Compound & Symmetry & Case & Functional & Remark & Result \\
\hline
a-SiO$_{2}$ with an OH site density of 4.1 sites/nm² & - & reaction O-H* + HfCp(OMe)3 → O-Hf(C5H5)(OMe)2* + MeOH (HfCp(OMe)3 = (cyclopentadienyl)trimethoxohafnium) at a full inhibitor layer of bis(dimethylamino)dimethylsilane (bound by SiMe2(NMe2)2 + H* → SiC4H12N* + C2H7N; 2.1 per nm²), less one molecule per cell,, 1.45 nm² surface unit cell, gas-phase pressure of 10 Pa & transition-state theory on ωB97M-V//r2SCAN+rVV10 & not checked against measurements; one patch of a glass that a learned potential made; the reference layer relaxed to a lower form; the slab has a lower form; with estimated vibrations & common logarithm of the net per-site reaction rate in s⁻¹ at 150 °C, competition from other reactions ignored 3.2; common logarithm of the net per-site reaction rate in s⁻¹ at 250 °C, competition from other reactions ignored 1.6; common logarithm of the net per-site reaction rate in s⁻¹ at 350 °C, competition from other reactions ignored 0.5 \\
As substituted for Si at the (211) twin boundary of C11b-type WSi$_{2}$ & - & replacing silicon 2.0 Å from the grain-boundary plane, one solute atom for every 0.85 nm² & r²SCAN & not checked against measurements & E$_{seg}$ vs. substitutional solute in bulk WSi$_{2}$ (E$_{seg}$ < 0: segregation favored) -0.01 eV \\
the gas-phase dissociative ionization e⁻ + HfF4(NHMe2) → HfF4 + HNMe2⁺ + 2 e⁻ & - & - & ωB97M-V//ωB97X-D3(BJ) & not checked against measurements & thermochemical reaction threshold ΔE(0 K) 9.41 eV \\
Ru_4 cluster adsorbed on Mo(110) & - & lowest-energy geometry found, no chemical reaction with the support & PBEsol & the same calculation in r2SCAN+rVV10 missed its lab check & −E$_{form}$ per atom of the adsorbed cluster, relative to isolated adatoms (positive = stable) 0.12 eV; adatom detachment energy (one atom, final state an isolated adatom) 0.23 eV; energy per atom above the bulk-metal reference 0.44 eV; E$_{bind}$ per atom, free-atom reference (positive = stable) 7.32 eV; E$_{frag}$ (2 + 2 atoms, fragments adsorbed) 0.43 eV \\
reactant complex of the gas-phase oxidative addition Rh(C2H4)Cp + SiH2Cl2 → RhH(SiHCl2)(C2H4)Cp & - & S = 0 & ωB97X-D3(BJ) & - & d(Si–H) for the bond broken by the reaction 1.47 Å; Si-H Mayer bond order (bond broken by the reaction) 0.93; d(Rh–Si) for the bond formed by the reaction 2.75 Å; bond order (Mayer) of the Rh–Si bond formed on going from reactants to products 0.30; d(Rh–H) for the bond formed by the reaction 3.09 Å; bond order (Mayer) of the Rh–H bond formed on going from reactants to products 0.00 \\
tetragonal PbTiO$_{3}$ & - & Ta$_{Ti}$ & HSE06 & spin-orbit coupling matters here, and is left out; less sure for a partly filled d or f shell; the host's gap is unsure; this method missed its lab check & (+1/0) defect level above the top of the valence band 2.76 eV; (+1/0) defect level below the bottom of the conduction band 0.39 eV \\
fcc copper (111) junction containing 7.5 chlorine atoms per square nanometre at the interface & - & sequence from the lowest layer up, close-packed rows parallel, top and bottom leads aligned & r²SCAN & an idealized interface & Bader net charge per nm² of interface, Cl -4.4 e/nm² \\
P42/nmc tetragonal Hf$_{0.5}$Zr$_{0.5}$O$_{2}$ containing 37.5% cerium on the metal sites & - & σ = 0, single SQS configuration, Ce$_{12}$Hf$_{10}$Zr$_{10}$O$_{64}$ & r²SCAN & not checked against measurements; the tetragonal cell is distorted, and is tetragonal only on average & tr(ε$_{∞}$)/3 5.69 \\
Cu$_{2}$O(100) model of the Cu native oxide, with 5.6 bridging OH sites per nm² & - & tricarbonyl(trimethylenemethane)ruthenium adsorbed on a full inhibitor layer of bis(dimethylamino)dimethylsilane (bound by SiMe2(NMe2)2 + H* → SiC4H12N* + C2H7N; 1.4 per nm²), 1.43 nm² surface unit cell, gas-phase pressure of 10 Pa & transition-state theory on rev-vdW-DF2//r2SCAN+rVV10 & not checked against measurements; with estimated vibrations & log10 of the equilibrium site occupancy (fraction of sites) by the intact molecule at 250 °C, neglecting reactions -9.7 \\
gaseous MgI2⁺ & - & doublet, cation of: magnesium diiodide & ωB97X-D3(BJ) & - & distance from the magnesium centre to a ligand iodine atom 2.542 Å; I-Mg-I bond angle 82 degrees \\
Al3Sc & Pm-3m & free-standing 1.16 nm diameter [110] nanowire, 36 atoms per repeat, as Al27Sc9 & r²SCAN & - & DOS at E$_{F}$ 0.602 states/(eV atom) \\
the gas-phase dissociative electron attachment e⁻ + GaHMe → GaH + CH3⁻ & - & - & PBE0-D3(BJ)//ωB97X-D3(BJ) & not checked against measurements & thermochemical reaction threshold ΔE(0 K) 1.60 eV \\
GaN:Ge (P63mc, [Ge] = 1.2×10²¹ cm⁻³, 2.78% of Ga sites) & - & periodically doped with neutral impurities, r2SCAN cell parameters from before doping, excluding SOC & TASK on r2SCAN geometries & not checked against measurements & E$_{F}$ − E$_{C}$ (rigid-band approximation, undoped host at the same electron concentration) 1.325 eV; DOS at the Fermi level in the rigid-band approximation (undoped host, same electron density) 2e+21 per eV per cm³ \\
Langmuir–Hinshelwood step RhCl(CO)$_{2}$* + O* → RhCl(CO)* + CO$_{2}$* on the (111) surface of Rh precovered with 9.9 O per nm² & - & surface cell area 1.01 nm² & harmonic transition-state theory on optB88-vdW//rev-vdW-DF2 & the same calculation in rev-vdW-DF2 missed its lab check on clean surfaces' barriers; the layer rearranges into a higher form than its reference, and a lower one may exist; the search may have missed a lower arrangement of the layer; the barrier may be too low, as DFT didn't follow the whole path; DFT didn't follow the whole path; may be too fast, as any rise to the separated fragments isn't counted & log10(k$_{f}$/s⁻¹) at 200 °C, per site at unit coverages 1.2; log10(k$_{f}$/s⁻¹) at 300 °C, per site at unit coverages 3.3; log10(k$_{f}$/s⁻¹) at 400 °C, per site at unit coverages 4.8 \\
the reaction CH3NH2* → CH3NH* + H* on Si-terminated ZrSi2(021) (axes c < a < b) & - & - & optB88-vdW//rev-vdW-DF2 & not checked against measurements & Δ$_{r}$E for separately adsorbed species -1.09 eV \\
a free-standing (001) film of 6 cation layers cut from non-polar orthorhombic (Pbcn) ZrO2 & - & indexed on a 5.0 × 5.6 × 5.2 Å cell, with 2 H2O taken up on each face per 28 Å² cell & r2SCAN+rVV10 & not checked against measurements; the Pbcn crystal isn't quite a minimum; it may have no barrier to the lower form; sensitive to the arrangement of H; only metastable; the k-mesh can miss a band edge & ionisation energy (mean of both faces) 6.86 eV; electron affinity averaged over both surfaces 1.95 eV; calculated band gap (counting any surface states) 4.90 eV \\
gas-phase reaction HfCpCl3 + Si(NH2)4 → Hf(NH2)Cl3 + Si(NH2)3(cyclo[CHCHCHCHCH]) & - & second reactant: a molecular model of an amino group; surface modeled: silicon nitride & transition-state theory with Eckart tunneling on r2SCAN-D4//ωB97X-D3(BJ) & not checked against measurements; another of the model's groups binds in the highest saddle, which may lie too low & base-10 logarithm of the limiting high-pressure rate constant k$_{∞}$ in cm³ molecule⁻¹ s⁻¹ at 100 °C -28.8; base-10 logarithm of the limiting high-pressure rate constant k$_{∞}$ in cm³ molecule⁻¹ s⁻¹ at 200 °C -26.3; base-10 logarithm of the limiting high-pressure rate constant k$_{∞}$ in cm³ molecule⁻¹ s⁻¹ at 300 °C -24.7; base-10 logarithm of the limiting high-pressure rate constant k$_{∞}$ in cm³ molecule⁻¹ s⁻¹ at 400 °C -23.5 \\
gaseous Mo(EtCp)H2⁺ & - & rearranged, cation of: (ethylcyclopentadienyl)dihydridomolybdenum & ωB97M-V//ωB97X-D3(BJ) & - & multiplicity of the most stable spin state 3 \\
Mo2N & I41/amd & r2SCAN structure & HSE06 & the lattice has imaginary phonons at 295 K in one or more functionals & ballistic conductance per unit area across the (001) plane 0.830 ×10¹⁵ S/m²; ballistic conductance per unit area across the (100) plane 0.892 ×10¹⁵ S/m²; ballistic conductance per unit area across the (110) plane 0.889 ×10¹⁵ S/m²; ballistic conductance per unit area across the (101) plane 0.893 ×10¹⁵ S/m²; ballistic conductance per unit area across the (111) plane 0.894 ×10¹⁵ S/m² \\
AlI$_{3}$ & P2$_{1}$/c, monoclinic & - & r2SCAN+rVV10//rev-vdW-DF2 & not checked against measurements & harmonic formation free energy at 200 °C relative to solid Al and gaseous I2 at 1 bar -0.756 eV atom⁻¹; harmonic formation free energy at 300 °C relative to solid Al and gaseous I2 at 1 bar -0.702 eV atom⁻¹; harmonic formation free energy at 400 °C relative to solid Al and gaseous I2 at 1 bar -0.649 eV atom⁻¹ \\
amorphous phase of In-Ga-Zn-O with 2:2:1 cation stoichiometry & - & O atom (bonded to 2 In and 1 Ga; to 2 In, 1 Ga and 1 Zn without the defect; 2.05 Å from the defect) at interstitial H (charge +1; as a hydroxyl; nearest metals Ga at 2.4 Å, In at 2.5 Å, Zn at 2.8 Å, Ga at 2.9 Å and In at 3.4 Å) & r²SCAN & such values missed their lab check; a learned potential made the glass & nuclear quadrupole coupling constant C_Q of ¹⁷O 4.33 MHz; EFG tensor asymmetry 0.79 \\
Ruddlesden-Popper form of Sr$_{3}$Zr$_{2}$O$_{7}$ & - & Cmc2_1, fully optimized at zero pressure, axes referred to the Ruddlesden-Popper aristotype, a ≤ b & PBEsol & the same calculation in r2SCAN+rVV10 missed its lab check & soft-mode frequency along the a axis 134 cm-1; soft-mode wavenumber along b 134 cm-1; soft-mode frequency (E ∥ c) 152 cm-1; Δε$_{soft}$/ε$_{ion}$ along a 0.19; b-axis soft-mode contribution normalized to the b-axis ionic dielectric constant 0.19; relative contribution of the soft mode to the lattice dielectric constant along c 0.16 \\
neutral Ti atom interacting with a neutral In atom in vacuum & - & lowest of the calculated electronic states & scalar-relativistic r2SCAN & - & energy gap between the two lowest electronic configurations found at 0.8 Å 0.67 eV; energy gap between the two lowest electronic configurations found at 0.9 Å 0.27 eV; energy gap between the two lowest electronic configurations found at 1 Å 0.17 eV; energy gap between the two lowest electronic configurations found at 1.1 Å 0.19 eV; energy gap between the two lowest electronic configurations found at 1.2 Å 0.35 eV; energy gap between the two lowest electronic configurations found at 1.3 Å 0.40 eV \\
gaseous InH2F & - & name: fluorodihydridoindium & binary-encounter-Bethe (BEB) theory on Hartree-Fock orbitals with an ωB97M-V threshold & not checked against measurements & total electron ionization (EI) cross-section maximum 5.48 Å²; electron ionization (EI) cross-section peak energy 94 eV \\
the reaction CHOH* → HCO* + H* on Ir(211) & - & - & r2SCAN+rVV10//rev-vdW-DF2 & the same calculation in rev-vdW-DF2 missed its lab check & E$_{TS}$ − E$_{IS}$, with the adsorbed reactant as initial state 0.72 eV \\
Ru (0001), bare & - & reaction [C4H7O]* + Ru(chd)(CO)3 → [C4H7O]Ru(chd)(CO)2* + CO (Ru(chd)(CO)3 = tricarbonyl(1,3-cyclohexadiene)ruthenium) at a full inhibitor layer of butanal (bound by butanal → C4H7O* + ½ H2; 3.8 per nm²), 1.57 nm² surface unit cell, gas-phase pressure of 10 Pa & transition-state theory on rev-vdW-DF2//r2SCAN+rVV10 & not checked against measurements; an unconfirmed saddle; with estimated vibrations & common logarithm of the net per-site reaction rate in s⁻¹ at 150 °C, competition from other reactions ignored -27.5; common logarithm of the net per-site reaction rate in s⁻¹ at 250 °C, competition from other reactions ignored -23.0; common logarithm of the net per-site reaction rate in s⁻¹ at 350 °C, competition from other reactions ignored -19.9 \\
bond scission of adsorbed WO$_{2}$Cl that gives WOCl* and O* on tungsten (110) & - & - & harmonic transition-state theory on r2SCAN+rVV10//rev-vdW-DF2 & the same calculation in rev-vdW-DF2 missed its lab check on barriers & base-10 logarithm of the forward reaction rate constant in s⁻¹ at 200 °C 11.8; base-10 logarithm of the forward reaction rate constant in s⁻¹ at 300 °C 12.0; base-10 logarithm of the forward reaction rate constant in s⁻¹ at 400 °C 12.1; log10 of the reverse rate coefficient in s⁻¹ per surface site at 300 °C, for unit coverages of the reacting species 4.2 \\
non-crystalline InGaZnO$_{4}$ & - & 12 O atoms (those within 4 Å of the defect) at an O vacancy (charge 0; the missing O was bonded to 1 In and 3 Zn; nearest metals Zn at 1.7 Å, Zn at 1.9 Å, In at 2.0 Å, Zn at 2.5 Å and Ga at 3.5 Å) & r²SCAN & not checked against measurements; a learned potential made the glass; it may ionize in a larger cell & initial-state contribution to the mean oxygen 1s binding-energy shift from the same atoms in the absence of the defect 0.04 eV \\
Si(100)-(2×1):F with F–Si–Si–F dimers & - & Ga atom (in C4H10Ga; bonded to 2 C, and to F of the surface) of reacted GaEt3 (split into C4H10FGa (with F from the slab, with no bond to the surface) and C2H5 (on Si)), θ = 0.85 nm⁻² & PBEsol ΔSCF on r2SCAN+rVV10 geometries & its lab check passed, but had no case like this; its calibration, in a metal, may not carry over; other products may be lower & Ga 2p3/2 binding energy (referenced to the vacuum level of the adsorbate-free surface, calibrated to one measured line) 1123.36 eV \\
rutile SnO2 & P42/mnm & Mg on Sn's site, charge 0, spin 1, about C2v symmetry, nucleus: O with 2 Sn at 2.03 Å and 1 Mg at 2.07 Å, 2.89 Å from the atom with the most spin, mean of 2 alike & r2SCAN on HSE06 geometries & - & ¹⁷O quadrupole coupling constant 4.83 MHz; net unpaired spin inside the atomic Voronoi polyhedron 0.073 electrons \\
substitutional Br at the Co site 2.1 Å below the Al/Co-terminated CoAl(110) surface & - & Br moves off-site on relaxation & rev-vdW-DF2 & this method missed its lab check on pure metals; metastable, as a structure with a displaced host atom lies over 1 eV lower & E$_{sub}$ (Br from HBr(g) − ½ H$_{2}$(g), Co to FM bulk Co) 3.94 eV; segregation energy relative to the equivalent site 4.1 Å below the surface (negative if this site is favored) -1.51 eV \\
O vacancy adjacent to the Si(001)/SiO$_{2}$ interface in model 2 & - & 5.0 Å into the amorphous SiO2 from interface 1, total charge +1, reaction: Si-H-Si → Si-Si + H on a nearby anion & HISS + transition-state theory with a kT/h prefactor & one path at one site in one model; not checked against measurements & base-10 logarithm of the zero-point-corrected forward rate in s⁻¹ at 125 °C -20.2; base-10 logarithm of the zero-point-corrected forward rate in s⁻¹ at 400 °C -6.4 \\